Calculated properties

| Compound | Case | Method | Remark | Transition level above valence band of amorphous InGaZnO4 (+2/+1) [eV] | Transition level above valence band of amorphous InGaZnO4 (+2/0) [eV] |
|---|---|---|---|---|---|
| an O vacancy with added 2 H near the interface of amorphous SiO2 on amorphous InGaZnO4 | 0.3 Å into the amorphous SiO2 from interface 1 | HSE06 | one site in one model; one charge is only metastable; this method missed its lab check | 5.91 | 3.40 |